{"formula": "unsupported (111) nanosheet comprising 5 cationic layers of orthorhombic Pca21-HfO₂", "case": "polar axis c, with 2 × (OH⁻ added on the positive face and H⁺ added on the negative face) per 45 Å² cell", "xc": "LDA on r2SCAN+rVV10 geometries", "remark": "not checked against measurements; includes the effect of the field from its faces' net charge", "excess energy per surface area (mean of both faces, relative to the crystal and free H2O at 0 K) [J/m²]": 0.836, "energy relative to the bulk monoclinic (P21/c) phase and free H2O at 0 K [meV per cation]": 282.9, "energy change from the bare film (per pair of charges put on the faces, taking up H2O, negative if favorable) [eV]": -2.336}
{"formula": "unsupported (001) nanosheet comprising 7 cationic layers of orthorhombic Pca21-ZrO₂", "case": "polar axis c, bare, faces named by its polarization as cut", "xc": "HSE06 on r2SCAN+rVV10 geometries", "remark": "not checked against measurements; the film left that phase as it relaxed, and what it became depends on the search", "excess energy per surface area (mean of both faces, relative to the crystal) [J/m²]": 1.331, "energy relative to the bulk monoclinic (P21/c) phase [meV per cation]": 379.4, "vacuum level at the polarization's positive face minus that at its negative face [eV]": 0.06}
{"formula": "unsupported (101) nanosheet comprising 8 cationic layers of orthorhombic Pca21-Hf₀.₅Zr₀.₅O₂", "case": "polar axis c, Hf and Zr in alternate planes, at +1.5% biaxial strain, bare", "xc": "one-shot HSE06 on r2SCAN+rVV10 orbitals and geometries", "remark": "not checked against measurements; includes the effect of the field from its faces' net charge; it may have no barrier to the lower form; only metastable", "excess energy per surface area (mean of both faces, relative to the equally strained crystal) [J/m²]": 1.701, "energy relative to the bulk monoclinic (P21/c) phase without strain [meV per cation]": 586.4}